TASK predicts that Zn2Y2Cu2As3P (Cm) (-1% biaxial strain in the (001) plane) has a computed minimum direct energy gap of 0.284 eV.